Computed values

fluorinated m-HfO2(001) with 7.6 bridging F/nm², N atom (bonded to 2 C, and to Hf of the surface) of intact adsorbed pyridine, adsorbate coverage of 0.95 per nm²
functional: HSE06 ΔSCF on r2SCAN+rVV10 geometries
remark: not checked against measurements; one of several forms of this termination; the surface is metastable, as it has a lower form
ΔBE(N 1s) relative to N bonded to 2 C in gaseous pyridine: 1.06 eV

wurtzite GaN (P63mc), Mn on Ga's site next to interstitial Be, in its lowest form at each charge
functional: DD-r2SCAN
remark: not checked against measurements
lowest principal value of the defect elastic dipole, q = +1, Fermi energy at the valence-band maximum (expansion positive): 8.8 eV
median eigenvalue of Pij for q = +1 and EF = Ev (positive = lattice expansion): 11.5 eV
maximum principal elastic dipole, charge +1, EF − E_VBM = 0 (positive for expansion): 14.6 eV

a-InGaZnO (In:Ga:Zn = 1:2:1), O atom (bonded to 2 In and 2 Ga; 2.42 Å from the defect) at an O vacancy (charge +2; the missing O was bonded to 2 Ga and 2 Zn; nearest metals Ga at 2.1 Å, Zn at 2.2 Å, Zn at 2.5 Å, Ga at 2.6 Å and Ga at 3.4 Å)
functional: r2SCAN
remark: not checked against measurements; a learned potential made the glass; without the cell's charged background, about 0.2 eV higher per unit of positive charge; with the core hole its sign may differ
initial-state contribution to the O 1s binding energy shift from the average over O atoms in the defect-free film: 1.00 eV
O 1s binding energy shift in the initial-state approximation, relative to the same atom without the defect: 0.71 eV

the reaction CH3CH(CH3)OH* → CH3C(CH3)OH* + H* on Ir(111) precovered with 7.8 CO per nm², 1.03 nm² cell
functional: RPBE//rev-vdW-DF2
remark: the layer rearranges into a higher form than its reference, and a lower one may exist; the barrier may be too high, as the path starts above the reactants' lowest state; the barrier may be too low, as DFT didn't follow the whole path; the reactant is unbound in this method, so this means little
activation energy (Ea) relative to the adsorbed reactant state: 0.80 eV

a-InGaZnO (In:Ga:Zn = 1:1:2), O atom (bonded to 2 In and 1 Zn; 2.55 Å from the defect) at an O vacancy holding two H (charge 0; as two H on metals; the missing O was bonded to 2 In and 2 Zn; nearest metals Zn at 1.8 Å, In at 2.2 Å, In at 2.4 Å, Zn at 2.6 Å and Ga at 3.3 Å)
functional: HSE06 on r2SCAN geometries
remark: such values missed their lab check; a learned potential made the glass
C_Q(¹⁷O): 4.14 MHz

Ru(0001) (clean), band of the in-plane vibration of H bonded to three Ru (the 3rd highest in wavenumber of 3 such; 2 modes per cell) at the reacting site after the step SiH2Cl* → SiH2* + Cl* (earlier: SiH2Cl2 dissociates at its bond to Cl), 1.0 nm² surface cell
functional: r2SCAN+rVV10
remark: such values missed their lab check in r2SCAN+rVV10; two H had left the Si atom beforehand, which the equation doesn't show; the product may have lower forms
harmonic wavenumber of the lowest mode in the band: 766 1/cm
ω_harm (highest mode of the band): 772 1/cm

unmodified TiN (100) surface, ordered monolayer of the phosphonic acid C11H25O4P (R-PO(OH)2 → RPO3H* + ½ H2, R = 11-hydroxyundecyl), packing density 4.48 molecules/nm², 2 per supercell
functional: optB88-vdW on rev-vdW-DF2 geometries
remark: this kind of calculation missed its lab check; such changes were mostly too negative; noisy by about 0.05 eV
ΔWF upon coating: 0.93 eV

COOH on Rh(111) at an initial Cp coverage of 1.3 nm⁻², supercell area of 1.57 nm²
functional: rev-vdW-DF2
remark: this method missed its lab check on clean surfaces
formation energy E_f with respect to gaseous H2O, CH4 and H2: 1.08 eV

(10-10) surface of fluorinated wurtzite-type ZnO, 11.9 F atoms/nm², reaction Zn(acnac)* + F* + Hacnac(g) → Zn(acnac)2* + HF(g) (acnac = 4-iminopent-2-en-2-olate) at a top Zn atom (originally bonded to 4 F and 1 O), 1.34 nm² supercell
functional: RPBE//r2SCAN+rVV10
remark: not checked against measurements; the surface is metastable, as it has a lower form
reaction energy of ligand uptake: -0.14 eV

a (111) superlattice of perovskite SrZrO3 and BaZrO3, 3 and 1 cation planes in turn, stress-free, space group P21, pseudocubic axes a ≤ b ≤ c
functional: r2SCAN+rVV10
remark: this method missed its lab check; the cell is polar, so this may be a frozen ferroelectric's response
soft-mode wavenumber along a: 118 1/cm
polar soft-mode frequency ωSM along b: 131 1/cm
frequency of the c-polarised soft phonon: 131 1/cm
proportion of the ionic dielectric response along a arising from the soft phonon: 0.19
relative weight of the soft mode in the phonon part of the permittivity (E ∥ b): 0.16
fractional soft-mode contribution to ε_ion along c: 0.16

coherent, periodic (111) multilayer of perovskite-phase BaTiO3 and CaTiO3, (1,1) stacking, σ = 0, R3, pseudocubic setting, a ≤ b ≤ c
functional: r2SCAN+rVV10
remark: not checked against measurements
lattice parameter a: 3.929 Å
length of lattice vector b: 3.929 Å
lattice parameter c: 3.929 Å
cell volume per formula unit: 60.66 Å3
average bond angle at the anions bridging octahedra: 165.1 degrees
maximum deviation of the cell angles from 90°: 0.4 degrees

zinc-blende ZnS(110) with 1 ML of H2S (one per surface Zn), one third dissociated to SH + H, reaction S-H* + Si2Cl6 → S-Si(SiCl3)Cl2* + HCl (first ligand exchange; SiCl3 = trichlorosilyl), 1.22 nm² supercell
functional: transition-state theory on rev-vdW-DF2//r2SCAN+rVV10
remark: r2SCAN+rVV10 missed its lab check on barriers; the reference surface relaxed to a lower form
log rate (base 10, s⁻¹ per free site) with the gas at 1 Torr as the initial state, at 100 °C: -4.0
log rate (base 10, s⁻¹ per free site) with the gas at 1 Torr as the initial state, at 200 °C: -3.3
log rate (base 10, s⁻¹ per free site) with the gas at 1 Torr as the initial state, at 300 °C: -2.9
log rate (base 10, s⁻¹ per free site) with the gas at 1 Torr as the initial state, at 400 °C: -2.5
log₁₀ of the first-order rate constant for reaction from the adsorbed state, in s⁻¹, at 100 °C: 3.4
log₁₀ of the first-order rate constant for reaction from the adsorbed state, in s⁻¹, at 200 °C: 5.1

W(110) (clean surface), N atom (in C4H12N2Ti; bonded to 2 C and Ti) of the adsorbed product of the step Ti(NMe2)3* → Ti(NMe2)2* + NMe2* (earlier: Ti(NMe2)4 dissociates at its bond to NMe2), adsorbate coverage of 0.88 per nm²
functional: r2SCAN on r2SCAN+rVV10 geometries
remark: the product may have lower forms; the hole is probably overscreened in this small cell
q_Bader(N) with the core hole (hole charge included): -1.19 e
ΔN_Bader of the adsorbate (core-hole state minus ground state, overestimates charge transfer): 0.80

amorphous ternary oxide containing gallium and zinc in a mole ratio of 1 to 2, Zn atom (bonded to 4 O; 3.64 Å from the defect) at interstitial H (charge -1; as a hydroxyl; nearest metals Zn at 2.4 Å, Zn at 2.6 Å, Zn at 2.6 Å, Zn at 2.6 Å and Zn at 2.7 Å)
functional: LAK on r2SCAN geometries
remark: such values missed their lab check; a learned potential made the glass; metals trap two of the electrons, and in HSE06 such forms are almost never as stable as charge +1; includes a lasting rearrangement of the glass
zinc-67 quadrupolar coupling C_Q: 33.1 MHz

Ge-substituted BAs (F-43m, 1.56% Ge occupancy on the B site, 5.7×10²⁰ cm⁻³), periodic charge-neutral doping, pristine r2SCAN lattice constants, SOC not included
functional: TASK on r2SCAN geometries
remark: not checked against measurements
spectral weight of the unfolded band at the Fermi surface: 70 %
Ge band character at EF: 7.3 %
projected weight of the undoped band on the atom to be replaced, at the Fermi surface: 0.7 %

H_i at the NiAl(110)/w-AlN(000-1) (N-terminated) commensurate interface, one solute per 0.93 nm² of interface, lattice-matched at 8:11 surface cells with a 12.4° twist, mismatch strain of 3.7% and -2.7% taken up by AlN
functional: r2SCAN
remark: not checked against measurements; an idealized interface, with no sites tried inside the AlN; the conductor would break within itself first
fracture-surface segregation energy of an interstitial solute relative to bulk NiAl, solute on the NiAl side (negative if bound): -1.30 eV

beta-Si3N4 (P63/m), Hf on Si's site next to a vacancy of N, charge -3, on the N site with 3 Si at 1.73 to 1.74 Å, atom: N with 2 Si at 1.65 to 1.67 Å and 1 Hf at 2.05 Å, 2.1 Å from the defect
functional: r2SCAN ΔSCF
remark: such values missed their lab check
ΔEB(N 1s) relative to the same site in the perfect lattice: -2.83 eV
N 1s XPS chemical shift vs. the mean of all nitrogen sites in the defect-free crystal: -3.13 eV
initial-state term of ΔEB(N 1s) (defective minus perfect crystal, same site): -2.47 eV
final-state contribution to the N 1s core-level shift relative to the same site in the perfect crystal: -0.36 eV

a 2-atom In cluster on θ-TaN(0001), with a full layer of NH in the places of the next N, lowest heaped or upright form
functional: PBEsol
remark: an idealized termination
minimum In-In interatomic distance in the cluster: 2.99 Å
nearest-neighbour distance to surface N: 2.25 Å
qB(cluster): 0.82 e
cluster net spin magnetic moment from Hirshfeld analysis: 0.5 μB
E_adh (vs. isolated cluster at its as-adsorbed geometry, positive if bound): 1.50 eV

Mn_Al substitutional defect at the Σ3 (112)/[1-10] symmetric tilt GB in L1₂ Al3Sc, with 1.22 solute atoms per square nanometre
functional: PBEsol
magnetic moment of the Mn solute: 3.27 μB

corundum (Al2O3), complex formed by a carbon substitutional on aluminum and a magnesium substitutional on aluminum (C_Al–Mg_Al), charge +1, spin 1/2, about C1 symmetry, nucleus: Mg with 6 O at 1.94 to 2.27 Å, part of the defect, 1.96 Å from the atom with the most spin
functional: DD-PBE0 on HSE06 geometries
²⁵Mg nuclear quadrupole coupling constant: 7.44 MHz
site spin magnetisation (Voronoi-cell integration): -0.002 electrons

wurtzite AlN, arsenic substitutional on aluminum (As_Al), defect charge -1, spin moment 1 μB, scattering by free carriers excluded, direction-averaged
functional: HSE06 (partly with r2SCAN force constants) + T-matrix and Boltzmann transport
remark: the same calculation in r2SCAN missed its lab check on dopants that give free carriers; the defect's scattering is probably a little low; leaves out scattering by the defect's spin or reorientation; from a small supercell, whose images affect the defect strongly
defect concentration nd that lowers κL by 10% at room temperature: 2e+18 per cm³
defect concentration nd that lowers κL by 50% at room temperature: 3.1e+19 per cm³

free-standing rutile (P42/mnm) GeO2(101) slab with 6 cation layers, 2×1 in-plane cell, uptake of 5 HF per face per 46 Å²
functional: r2SCAN+rVV10
remark: not checked against measurements
specific surface energy (mean of both faces, relative to the crystal and free HF at 0 K): -0.96 J/m2
E − E(bulk P42/mnm rutile + free HF) at 0 K: -230.8 meV per cation
energy of adsorption on the initially bare film, per HF (negative when energetically favoured): -1.748 eV

amorphous MgAl2O4 network, reaction Al-O + HF → Al-F + H-O of one molecule with one Al-O bond, for one 1.84 Å Al–O bond chosen for a low-energy transition state, attacked Al bonded to 5 O, leaving O bonded to 2 Al and 1 Mg at 94° and 141° to that bond
functional: r2SCAN+rVV10
remark: a learned potential made the glass
calculated electronic gap of the cell at k = 0 before the gas molecule enters: 4.19 eV
calculated supercell band gap at Γ with the unreacted molecule nearby: 4.19 eV

CuAl (C2/m, #12), reconfigured defect derived from H substituting for Al, starting from Al Wyckoff 4i (nearest neighbor Cu, 2.50 Å), monoclinic β = 125°
functional: r2SCAN + defect scattering theory
remark: not checked against measurements; a host atom left its site as it relaxed
average residual resistivity per at.% over crystal directions, dilute limit: 7.28 μΩ cm per at.%
a-axis residual resistivity per atomic percent in the dilute limit: 7.34 μΩ cm per at.%
specific residual resistivity along the b axis (dilute limit): 8.24 μΩ cm per at.%
Δρ0,c per at.% in the dilute limit: 5.68 μΩ cm per at.%